{"compound": "SrMgBr4", "space_group": "P4/mmm", "method": "DFT-HSE06", "theoretical band gap [eV]": 2.97}
{"compound": "TiWN", "space_group": "Cm", "system": "under biaxial strain of -1.5% in the (001) plane", "method": "rev-vdW-DF2", "theoretical band gap [eV]": 0.00}